* amorphous HfO2 with 6.7 OH per nm², trimethylgallium adsorbed on a full inhibitor layer of butanethiol (bound by BuSH + OH* → C4H9S* + H2O; 3.3 per nm²), less one molecule per cell,, 1.19 nm² cell: transition-state theory on ωB97M-V//r2SCAN+rVV10 (remark: not checked against measurements; one patch of a glass that a learned potential made; with estimated vibrations) molecular desorption activation energy from the local Arrhenius slope at 250 °C 1.02 eV, decadic logarithm of the molecular desorption rate constant in s⁻¹ at 150 °C 6.9, decadic logarithm of the molecular desorption rate constant in s⁻¹ at 250 °C 9.3, decadic logarithm of the molecular desorption rate constant in s⁻¹ at 350 °C 10.8
* bare ruthenium(0001), reaction [C4H9S]* + Hf(MeCp)2Me2 → Me* + [C4H9S]Hf(MeCp)2Me (Hf(MeCp)2Me2 = dimethylbis(methylcyclopentadienyl)hafnium) at a full inhibitor layer of butanethiol (bound by BuSH → C4H9S* + ½ H2; 5.7 per nm²), supercell area 1.57 nm², p_gas = 10 Pa: transition-state theory on rev-vdW-DF2//r2SCAN+rVV10 (remark: not checked against measurements; a structure isn't fully relaxed; an inhibitor lifts off the surface, over an unknown barrier; from a constrained structure, not a true saddle; with estimated vibrations) Arrhenius Ea of the reaction from the adsorbed state at 250 °C 3.47 eV, log10 of the rate constant from the adsorbed state in s⁻¹ at 250 °C -22.2, log10 of the reaction probability at 250 °C -36.8
* TiN(100) (clean surface), reaction C4H9S* → C4H9* + S* at a full inhibitor layer of butanethiol (bound by BuSH → C4H9S* + ½ H2; 5.6 per nm²), slab cell with a surface area of 1.78 nm²: transition-state theory on rev-vdW-DF2//r2SCAN+rVV10 (remark: r2SCAN+rVV10 missed its lab check on layers' densities and losses; the loss may only thin the layer; the product can fall back, so it assumes a further step that takes 1 s; the products may lie far above their lowest places; with estimated vibrations) base-10 logarithm of the per-site net rate in s⁻¹ at 150 °C, assuming no competing reactions -25.9, base-10 logarithm of the per-site net rate in s⁻¹ at 250 °C, assuming no competing reactions -20.9
* amorphous SiO2 with 4.1 OH per nm², reaction O-H* + Ir(MeCp)(chd) → O-Ir(MeCp)(chd·H)* (Ir(MeCp)(chd) = (1,3-cyclohexadiene)(methylcyclopentadienyl)iridium) at a full inhibitor layer of (dimethylamino)trimethylsilane (bound by SiMe3(NMe2) + H* → SiC3H9* + C2H7N; 2.8 per nm²), 1.45 nm² cell, gas at 10 Pa: transition-state theory on r2SCAN+rVV10 (remark: not checked against measurements; from a constrained structure, not a true saddle; one patch of a glass that a learned potential made; the final products' energy is unknown; the slab has a lower form; with estimated vibrations) base-10 logarithm of the per-site net rate in s⁻¹ at 150 °C, assuming no competing reactions -60.1, base-10 logarithm of the per-site net rate in s⁻¹ at 250 °C, assuming no competing reactions -49.0, base-10 logarithm of the per-site net rate in s⁻¹ at 350 °C, assuming no competing reactions -41.4
* bare tungsten(110), reaction [C4H9S]* + MoO2Cl2 → Cl* + [C4H9S]MoO2Cl* at a full inhibitor layer of butanethiol (bound by BuSH → C4H9S* + ½ H2; 6.1 per nm²), supercell area 1.48 nm², p_gas = 10 Pa: transition-state theory on rev-vdW-DF2//r2SCAN+rVV10 (remark: not checked against measurements; from a constrained structure, not a true saddle; the adsorbed precursor is ionized, so this holds only at about one per cell; the top may be a constrained point on the way into the layer; with estimated vibrations) base-10 logarithm of the per-site net rate in s⁻¹ at 250 °C, assuming no competing reactions -20.6, base-10 logarithm of the per-site net rate in s⁻¹ at 400 °C, assuming no competing reactions -16.2, base-10 logarithm of the per-site net rate in s⁻¹ at 550 °C, assuming no competing reactions -13.3